Computed values

compound, space group, method, result
Li5SnAs3, C2/c, r2SCAN, Sn 5s PDOS at EF (states/eV/Sn atom) 0.052; Sn 5p PDOS at EF (states/eV/Sn atom) 0.058; As 4s PDOS at EF (states/eV/As atom) 0.006; As 4p PDOS at EF (states/eV/As atom) 0.25
Pd6Ag5Ga, "Immm, No. 71", r2SCAN, average imaginary part of the interband relative permittivity (800–2500 nm) 27
SrAg2GaSn, "Imm2, No. 44", r2SCAN, interband contribution to ε2 at 3 eV 11; interband contribution to ε2 at 5 eV 5.0
CuGa12Al6, "R-3, No. 148", r2SCAN, principal EFG component Vzz at the Cu site -0.24 ×10²¹ V/m²; EFG asymmetry (Cu) 0.00; magnitude of CQ(Cu) 1.25 MHz; highest Cu NQR frequency 0.627 MHz; principal EFG component Vzz at the Al site -1.08 ×10²¹ V/m²; EFG asymmetry (Al) 0.68
SrTiTeO6, "P-31c, No. 163", r2SCAN, CBM effective mass 1.30 m0
Ag2CdPuO6, "R-3, No. 148", r2SCAN, formation enthalpy -1.3 eV atom⁻¹
C14H12ClNO2, P-1, HSE06, calculated smallest direct gap 4.11 eV; calculated band gap including spin-orbit coupling 4.07 eV
Tb2Cu(SO4)2(TeO3)2, "P-1, No. 2", r2SCAN, effective hole mass along a direction 11 degrees from the crystallographic b axis 45 m0
La6BiAs2S3, "C2/m, No. 12", r²SCAN+rVV10, colour parameter L* 59; CIELAB a* -4; b* value -3; C*ab 5
CsTa2S4, "Pnnm, No. 58", r²SCAN+rVV10, average Bader volume per Cs atom 34.7 Å³; average Bader volume per Ta atom 13.1 Å³; average Bader volume per S atom 25.1 Å³
VW4Si10, "I4/mmm, No. 139", r2SCAN, modulus of elasticity in shear 195 GPa; Young's modulus 453 GPa; Poisson's ratio 0.16; D_calc 8.92 g cm⁻³; modulus of hydrostatic compression 224 GPa; AU 0.22
Ce2H2IBr3, P3m1, r²SCAN+rVV10 shifted to the HSE06 gap, long-wavelength index of refraction 1.91; clamped-ion dielectric permittivity ε(∞) 3.66; RI at 589 nm 1.94; optical birefringence (λ → ∞) 0.048; birefringence Δn at 589 nm 0.053; Abbe's number 44
Ag4ZrSe4, I-42m, r²SCAN+rVV10, principal EFG component Vzz at the Zr site 1.27 ×10²¹ V/m²; EFG asymmetry (Zr) 0.00; magnitude of CQ(Zr) 5.43 MHz; highest Zr NQR frequency 1.63 MHz; principal EFG component Vzz at the Se site -3.59 ×10²¹ V/m²; EFG asymmetry (Se) 0.05
Ca5Au4Zn, P4/mmm, r2SCAN, colour parameter L* 73; CIELAB a* 21; b* value 4; C*ab 21
Sr3V2S8, R-3m, r²SCAN with spin–orbit coupling, VB spin splitting 0.00 meV; spin-splitting parameter α of the valence band 0.00 eV Å; CB spin splitting 0.00 meV; spin-splitting coefficient αCB 0.00 eV Å
Sr2Pt3Ge5, Ibam, r2SCAN, bare plasma frequency ωpl 3.32 eV; Fermi velocity vF (rms) 4.94 ×10⁵ m/s; λ × ρ0 23.6 ×10⁻¹⁶ Ω m²; lowest free-carrier plasma energy 3.12 eV; maximum plasma frequency 3.67 eV; product of bulk resistivity and mean free path (ρ0λ) along the optimal axis 20.3 ×10⁻¹⁶ Ω m²
LaPd3Al2, Cmcm, r2SCAN, bare plasma frequency ωpl 3.80 eV; Fermi velocity vF (rms) 4.64 ×10⁵ m/s; λ × ρ0 17.0 ×10⁻¹⁶ Ω m²; lowest free-carrier plasma energy 2.99 eV; maximum plasma frequency 4.26 eV; product of bulk resistivity and mean free path (ρ0λ) along the optimal axis 14.2 ×10⁻¹⁶ Ω m²
CsGeVI6, C2, r²SCAN+U+rVV10, effective valence band density of states (300 K) 7.4e+19 per cm³; energy offset ΔE to the next same-spin valence band 0.53 eV; energy distance to the opposite-spin VBM 0.23 eV
LiGaSi2O6 clinopyroxene, "C2/c, No. 15", r2SCAN, electron occupation of the 2p subshell per oxygen atom 5.1; normalized first moment of the occupied O 2p projected density of states about the VBM -2.52 eV
CuN4H12I4, C2/m, r²SCAN+rVV10, V/N 15 A^3/atom
Li2ScTiO4, Imm2, r²SCAN+U, dNN(Ti–O) 2.03 Å; dNN(Li–O) 2.04 Å; dNN(Sc–O) 2.05 Å
CuAl, P-6m2, r2SCAN, bulk resistivity times mean free path along the axis where the product is largest 14.2 ×10⁻¹⁶ Ω m²
UTiBr6, "C2/m, No. 12", r²SCAN+U+rVV10, formation enthalpy -1.5 eV atom⁻¹
Fr2O2, "Immm, No. 71", r²SCAN+rVV10, principal EFG component Vzz at the Fr site 3.71 ×10²¹ V/m²; EFG asymmetry (Fr) 0.84; principal EFG component Vzz at the O site 29.2 ×10²¹ V/m²; EFG asymmetry (O) 0.04; magnitude of CQ(O) 18.1 MHz; highest O NQR frequency 5.42 MHz